First-principles data

compound, space group, method, remark, mixing energy relative to Ba3HfTi2O9 and Sr3HfTi2O9 in the P-3m1 structure [meV/atom]
Ba2SrHfTi2O9, P3m1, WC, doubtful: it includes the strain energy of another functional's geometry, 3.768